single Hf adatom at a close-packed step of fcc Co(100)
functional: transition-state theory on RPBE
remark: the same calculation in r2SCAN+rVV10 missed its lab check on barriers; the adatom is metastable, as it's lower once it enters or rearranges the surface; the prefactor is assumed, and may be tenfold off
interlayer mass-transport rate per path, exchange mechanism, downward, at 25 °C: 2600 s⁻¹
interlayer mass-transport rate per path, exchange mechanism, downward, at 100 °C: 150000 s⁻¹
interlayer mass-transport rate per path, exchange mechanism, downward, at 250 °C: 1.5e+07 s⁻¹
interlayer mass-transport rate per path, exchange mechanism, downward, at 400 °C: 1.9e+08 s⁻¹

a single V adatom at a close-packed step of V(110)
functional: transition-state theory on PBEsol
remark: the same calculation in r2SCAN+rVV10 missed its lab check on barriers; functionals disagree on its spin; the prefactor is assumed, and may be tenfold off
interlayer mass-transport rate per path, exchange mechanism, downward, at 25 °C: 4e+08 s⁻¹
interlayer mass-transport rate per path, exchange mechanism, downward, at 100 °C: 2.3e+09 s⁻¹
interlayer mass-transport rate per path, exchange mechanism, downward, at 250 °C: 1.7e+10 s⁻¹
interlayer mass-transport rate per path, exchange mechanism, downward, at 400 °C: 5.1e+10 s⁻¹